Compound	System	Functional	Remark	Quadrupole coupling C_Q of ¹⁷O [MHz]
glassy InGaZnO4	O atom (bonded to 1 In, 1 Ga and 2 Zn; 3.27 Å from the defect) at an O vacancy holding one H (charge -1; as H on metal; the missing O was bonded to 1 In, 1 Ga and 2 Zn; nearest metals Zn at 1.9 Å, Zn at 2.1 Å, In at 2.7 Å, Ga at 2.7 Å and Zn at 3.1 Å)	HSE06 on r2SCAN geometries	such values missed their lab check; a learned potential made the glass; metals trap two of the electrons, and in HSE06 such forms are almost never as stable as charge +1	2.18